DFT results

CsCl-type ScAu, cell and coordinates from the r²SCAN meta-GGA / PBEsol + Boltzmann transport with a constant mean free path (remark: not checked against measurements; the lattice has imaginary phonons at 295 K in one or more functionals) / [ρ(B) − ρ(0)]/ρ(0) (orbital, B ⊥ J, mean of three axes, Bλ = 100 T nm) 0.77 % / [ρ(B) − ρ(0)]/ρ(0) (orbital, B ⊥ J, mean of three axes, Bλ = 1000 T nm) 21 % / three-axis-averaged longitudinal orbital magnetoresistance at Bλ = 100 T·nm 0.19 % / three-axis-averaged longitudinal orbital magnetoresistance at Bλ = 1000 T·nm 4.6 %
reaction cyclo[CH2CH2CH2CH2CH2CH2]* → cyclo[CH2CH2CH2CH2CH2CH]* + H* on Mo/N-terminated β-Mo2N(001) / optB88-vdW//rev-vdW-DF2 (remark: the same calculation in rev-vdW-DF2 missed its lab check) / activation energy (E_a) relative to the adsorbed reactant state 0.80 eV / apparent activation energy relative to the gas-phase reactant 0.01 eV
(0001) surface of β-Si3N4 with NH2 and NH coverages of 6.0 and 6.0 nm⁻², N atom (in H7HfIN3Si; bonded to H, Si and Hf) of the adsorbed product of the step Hf-N-H* + SiH2I2 → Hf-N-SiH2I* + HI (earlier: HfCl4 binds at N-H and loses Cl as HCl, then NH3 replaces the grafted group's Cl with NH2, releasing HCl (three times)), coverage 0.67 × 10¹⁴ cm⁻² / r2SCAN on r2SCAN+rVV10 geometries (remark: the product may have lower forms) / ground-state partial charge on N from Bader analysis -1.76 e / net Bader charge of the core-ionized nitrogen atom, core-hole charge included -1.46 e / adsorbate's uptake of Bader electrons in response to core ionisation (overstates the charge transfer) 0.17
gas-phase reaction Ti(OiPr)4 + H2 → TiH(OiPr)3 + iPrOH / transition-state theory on ωB97M-V//PBE0-D3(BJ) (remark: not checked against measurements) / log10 of the rate per molecule in s⁻¹ at a co-reactant partial pressure of 100 Pa and 200 °C -12.1 / log10 of the rate per molecule in s⁻¹ at a co-reactant partial pressure of 100 Pa and 300 °C -9.3 / log10 of the rate per molecule in s⁻¹ at a co-reactant partial pressure of 100 Pa and 400 °C -7.3
Mg-doped polar orthorhombic ZrO2 (Pca2₁) with Mg on 3.12% of cation sites and charge-compensating vacancies on 1.56% of O sites, biaxially strained (+1%) (001) film, single Zr31MgO63 SQS, coherent polarization reversal, O-crossing path through Pbcm (cation planes traversed) / DFT (PBEsol) (remark: the same calculation in r2SCAN+rVV10 missed its lab check; real films switch at far lower fields) / intrinsic switching field from the maximum slope of the energy path, forward 14.3 MV/cm / backward intrinsic coercive field (maximum-slope estimate from the switching path) 14.1 MV/cm
hydroxylated monoclinic HfO2(-111), with 2.3 terminal OH and 2.3 bridging OH per nm², band of the antisymmetric Hf-O stretch of OH bonded to two Hf (mixed with the skeletal bend at Hf bonded to seven O; one mode per cell) at the reacting site after the step O-H* + HfI4 → O-HfI3* + HI, 1.3 nm² cell / DFT (PBEsol) (remark: not checked against measurements; the product may have lower forms; less sure, as it couples to atoms that were held; rough, from few k-points) / per-cell infrared absorption intensity summed over x and y in the surface plane 110 km/mol
gaseous GeCl3(NMe2)⁺, doublet, cation of: trichloro(dimethylamino)germane / ωB97X-D3(BJ) / Ge–Cl distance (center to ligand) 2.083 Å / interatomic distance d(Ge-N) 1.942 Å / smallest Cl–Ge–Cl valence angle 114 ° / max. bond angle Cl-Ge-Cl 115 ° / smallest Cl–Ge–N valence angle 103 ° / largest Cl–Ge–N bond angle 105 °
gas-phase dissociative electron attachment e⁻ + GeH3(SiMe3) → GeH3⁻ + SiMe3 / PBE0-D3(BJ)//ωB97X-D3(BJ) (remark: not checked against measurements) / thermochemical threshold at 0 K 1.59 eV